{"compound": "Na2GeSSe2", "space_group": "Cmc21", "method": "DFT (PBEsol)", "E_form [eV per atom]": -0.75}
{"compound": "cubic GeH4", "space_group": "I-43m", "method": "DFT (LDA)", "E_form [eV per atom]": 0.06}
{"compound": "rhombohedral Y6NbS12 (yttrium niobium sulfide)", "space_group": "R-3", "method": "SOGGA", "remark": "doubtful: it includes the strain energy of another functional's geometry", "E_form [eV per atom]": -1.72}
{"compound": "In5PAs4", "space_group": "Imm2", "method": "DFT (LDA)", "remark": "doubtful: it includes the strain energy of another functional's geometry", "E_form [eV per atom]": -0.20}
{"compound": "Co2PdAl4", "space_group": "Imm2", "method": "DFT (PBEsol)", "E_form [eV per atom]": -0.37}
{"compound": "tetragonal VMoPd8 intermetallic", "space_group": "P4/m", "method": "AM05", "remark": "doubtful: it includes the strain energy of another functional's geometry", "E_form [eV per atom]": -0.17}
{"compound": "rhombohedral RuZrTaN2 (ruthenium zirconium tantalum nitride)", "space_group": "R3m", "method": "RPA@PBEsol", "remark": "doubtful: it includes the strain energy of another functional's geometry", "E_form [eV per atom]": -0.74}
{"compound": "Li2MgZnN2", "space_group": "R3m", "method": "DFT (r2SCAN)", "E_form [eV per atom]": -0.64}
{"compound": "cubic VMnFeMg intermetallic", "space_group": "P-43m", "method": "DFT (r2SCAN)", "remark": "doubtful", "E_form [eV per atom]": 0.03}
{"compound": "tetragonal Nb8Si (niobium silicide)", "space_group": "I4/mmm", "method": "hybrid DFT (HSE06)", "E_form [eV per atom]": -0.15}
{"compound": "PdSn", "space_group": "P6/mmm", "method": "DFT (PBEsol)", "E_form [eV per atom]": -0.45}
{"compound": "triclinic K2CaTiSe4 (potassium calcium titanium selenide)", "space_group": "P1", "method": "DFT (PBEsol)", "E_form [eV per atom]": -1.37}
{"compound": "orthorhombic Pb2Ti2O5 (lead titanium oxide)", "space_group": "Pmmm", "method": "MACE-MPA-0 (machine-learned potential)", "E_form [eV per atom]": -2.18}
{"compound": "Pb2HgZnS4", "space_group": "R3m", "method": "DFT (r2SCAN)", "E_form [eV per atom]": -0.47}
{"compound": "cubic HfN (hafnium nitride)", "space_group": "F-43m", "method": "revTPSS", "E_form [eV per atom]": -1.45, "expt.": "HfN (B1, Fm-3m): formation enthalpy = -88.2 kcal/mol (298 K)"}
{"compound": "PbSn4ZnSe6", "space_group": "P2/m", "method": "DFT (LDA)", "remark": "doubtful: it includes the strain energy of another functional's geometry", "E_form [eV per atom]": -0.38}
{"compound": "monoclinic C2H4N2NiS4", "space_group": "P2_1/c", "method": "rVV10", "E_form [eV per atom]": -0.19}
{"compound": "PbTa5C3Ge3", "space_group": "P3m1", "method": "DFT (PBEsol)", "E_form [eV per atom]": 0.23}
{"compound": "tetragonal Rh4AuMg3 intermetallic", "space_group": "P4/mmm", "method": "DFT (PBEsol)", "E_form [eV per atom]": -0.25}
{"compound": "monoclinic C6H8N2Se2", "space_group": "P2_1/c", "method": "DFT (LDA)", "remark": "doubtful: it includes the strain energy of another functional's geometry", "E_form [eV per atom]": -0.06}
{"compound": "rhombohedral Rb2Au6SnSi (rubidium gold tin silicide)", "space_group": "R3m", "method": "hybrid DFT (HSE06)", "remark": "doubtful: it includes the strain energy of another functional's geometry", "E_form [eV per atom]": -0.23}
{"compound": "orthorhombic V2Se5 (vanadium selenide)", "space_group": "Pmmn", "method": "DFT (r2SCAN)", "remark": "doubtful: it includes the strain energy of another functional's geometry", "E_form [eV per atom]": -0.45}
{"compound": "tetragonal UFe2Ge2 (uranium iron germanide)", "space_group": "I4/mmm", "method": "BEEF-vdW", "E_form [eV per atom]": -0.26}
{"compound": "CdHg2Zn2Te5", "space_group": "R3m", "method": "DFT (r2SCAN)", "E_form [eV per atom]": -0.39}